Simulation summary

## (001) TlBeBr3 surface in C2/m, 21.7 Å thick
HISS+SOC results
ionization potential: 7.63 eV

## (110) AgAuMg2 surface in Fm-3m, 11.5 Å thick
WC results
remark: doubtful: it includes the strain energy of another functional's geometry
surface energy: 0.97 J/m²

## (110) TiZr2Mg2 surface in I4/mmm, 6.4 Å thick
r2SCAN+D3(BJ)-ATM results
work function: 3.62 eV

## Al2BP2As in P3m1, Se substituting for P (next to 1 B), 1 in 18
PET-MAD-S 1.6 (machine-learned potential) results
substitution energy: -0.11 eV

## (11-20) GaIn2NSb2 surface in P3m1, 8.2 Å thick
r2SCAN results
surface energy: 0.18 J/m²

## SnCl2 in C2/m, neutral vacant chlorine site (site 2 of 3), 27-atom supercell
LDA results
net spin moment of the cell: 1 μB
largest spin moment on one atom: 0.673 μB

## Fe2CoNi2 in R-3m, (10-11) surface, 8.5 Å film
LDA (VWN) results
spin polarisation near the Fermi level: -60.25 %
largest spin moment on one atom: 2.792 μB

## Zn6S5Se in Cm, neutral vacant sulfur site (site 1 of 5), 36-atom supercell
r2SCAN results
calculated widest gap near the Fermi level: 1.965 eV
calculated gap between filled and empty levels: 1.965 eV

## WCoMg2O6 in R3, silver replacing magnesium (site 1 of 2), substitution level 1/8
r2SCAN+rVV10 results
remark: doubtful: the run may have ended in a false, metastable or unconverged electronic or spin state
largest spin moment on one atom: 2.793 μB

## (11-20) Al2LaBaGe2 surface in P-3m1, 8.6 Å thick
HSE06 results
remark: doubtful: it includes the strain energy of another functional's geometry
surface energy: 0.87 J/m²

## CaTaN2 in R-3m
LDA results
density of states within about 0.2 eV of the Fermi level: 0.334 states/eV per atom
mean Fermi velocity: 5.765 10⁵ m/s

## Ga3Al4P2As5 in I-4m2, Zn substituting for Al (next to 2 As and 2 P), 1 in 8
r2SCAN results
lattice constant a: 3.963 Å
lattice constant c: 39.34 Å
mean distance from the doped site to its 4 nearest neighbours: 2.410 Å
change in volume per atom: -0.218 %